Simulation summary

Formula  Space group  Case  Method  Remark  Result
Na2ZnSn2S6  Fdd2  Sb substituting for Sn, 1 in 8  PBEsol  doubtful: the cell, or its vacuum, may be too small for this result  substitution energy E_sub 1.3 eV
RhSbS3  P21/m  -  rVV10  without LO-TO splitting  maximum zone-center phonon frequency (no LO-TO splitting) 318 cm^-1
orthorhombic TiRu6Si5 (010)  Cmmm  12.4 Å film  r2SCAN+SOC  doubtful  DOS near EF (about ±0.2 eV) 0.280 states/eV per atom
rhombohedral Zn3Al5  R-3m  -  r2SCAN  -  B0 89 GPa
cubic K2NbSnO6  Fm-3m  Bi-on-Nb substitution (BiNb), 1 in 4  HSE06  -  DOS near EF (about ±0.4 eV) 0.417 states/eV per atom
delta3-molybdenum mononitride  -  Re-on-Mo substitution (ReMo) (site 1 of 2), 1 in 16  r2SCAN+SOC  -  DOS near EF (about ±0.4 eV) 0.351 states/eV per atom
HfPt6Cu  P4/mmm  Zn substituting for Cu, 1 in 4  MACE-MPA-0 (machine-learned potential)  -  substitution energy E_sub -1.0 eV
roterbärite (CuPdBiSe3)  -  (010) slab, 7.9 Å film  HSE06  -  CBM depth below vacuum 4.7 eV
CaY2Au2CuIn3  Amm2  (110) surface, 3.6 Å film  r2SCAN+SOC  doubtful: it includes the strain energy of another functional's geometry  specific surface energy 1.1 J m-2
orthorhombic CrCo2  Cmcm  -  PBEsol+DMFT  -  maximum dynamically screened moment of a d shell in the paramagnetic state 0.231 Bohr magnetons; max. d-shell μ_inst 2.025 Bohr magnetons; quasiparticle mass renormalisation 1.461
monoclinic AlSeAt  C2/m  -  HSE06+D3(BJ)  -  calculated largest gap near EF 1.900 eV; calculated occupied-unoccupied gap 1.900 eV
cubic Y4ZnSe3  Pm-3m  neutral Se self-interstitial (Se_i), 32-atom cell, from the pure elements  PBEsol  doubtful: the k-mesh, or the interpolation on it, may be too coarse  formation enthalpy 0.1 eV
SnGeBi4Te8  P2/m  -  r2SCAN  -  hole effective mass mh* harmonically averaged over directions 0.354 mₑ
InGaO3 II  -  Ir-on-Ga substitution (IrGa), 1 in 6  r2SCAN+D3(BJ)-ATM  -  substitution energy E_sub 6.1 eV
La2Cu3Pd3Al  P1  -  r2SCAN  doubtful: the cell and its end members may not have kept one structure  ΔH_mix relative to La2Pd6Al (P-3m1) and La2Cu6Al (P-3m1) -1.594 meV atom⁻¹
hexagonal GdPt2In (10-10)  P6_3/mmc  11.8 Å film  r2SCAN  -  net spin moment 1.8 μB per atom
rhombohedral Ti4NbCN4  R3m  neutral Nb vacancy (VNb), 40-atom cell, from the pure elements  r2SCAN  doubtful  formation enthalpy 1.2 eV
Ti2C  R-3m  P substituting for C, 1 in 12  r2SCAN+D3(BJ)  doubtful: it includes the strain energy of another functional's geometry  substitution energy E_sub 0.7 eV
CaMg14Hf  P-6m2  -  r2SCAN  -  DOS near EF (about ±0.4 eV) 0.519 states/eV per atom
hexagonal Nb7C3N4  P-6m2  -  HSE06  -  formation energy per atom -0.9 eV per atom
Sn5SSe4  C2/m  (100) surface, 12.1 Å film  r2SCAN  doubtful: the cells may differ in a second way, such as a distortion that only some of them made, so their differences needn't come from the stated change  specific surface energy 0.1 J m-2
rhombohedral Y2Ga3Al3  R-3m  -  optB86b-vdW  -  calculated band gap Eg 0.0 eV
cubic MgCo6GaC2  Fm-3m  neutral C vacancy (VC), 40-atom cell  HSE12s  -  DOS near EF (about ±0.4 eV) 0.211 states/eV per atom; spin polarisation near the Fermi level -24.98 %; M_tot per cell 43.25 Bohr magnetons; maximum local spin moment 2.128 Bohr magnetons
NbSnS2Se2  C2/m  sheet, 2 layers  SCAN+rVV10  -  energy of cleavage 0.3 J m-2
θ-tantalum nitride  P-6m2  Ir-on-Ta substitution (IrTa), 1 in 18  r2SCAN  -  lattice constant a 2.939 Å; lattice constant c 2.889 Å; average nearest-neighbor distance at the 6-coordinate dopant site 2.380 Å; ΔV/V (per-atom volumes) 0.342 %
trigonal Ta7NbN4  P3m1  B-on-N substitution (BN) (site 4 of 4), 1 in 16  PBEsol  -  DOS near EF (about ±0.4 eV) 0.390 states/eV per atom
monoclinic YLuBiSbO8  C2  -  mBJ  -  CBM effective mass 0.62 mₑ
CrMn2Ni  P4/mmm  V substituting for Cr, 1 in 8  r2SCAN  doubtful  DOS near EF (about ±0.4 eV) 0.663 states/eV per atom; M_tot per cell 39.77 Bohr magnetons; maximum local spin moment 3.293 Bohr magnetons
La3Pd2Ag  R-3c  -  r2SCAN  -  mean atomic volume 29 Å^3/atom
BaAu3Si  I4mm  (100) surface, 7.0 Å film  r2SCAN+SOC  -  workfunction 3.5 eV
hexagonal La2RhAs2 (11-20)  P6_3/mmc  8.5 Å film  rev-vdW-DF2  -  DOS near EF (about ±0.2 eV) 0.714 states/eV per atom
cubic VIr3  Pm-3m  Zr-on-vanadium substitution (Zr_V), 25% Zr  BEEF-vdW  -  DOS near EF (about ±0.4 eV) 0.621 states/eV per atom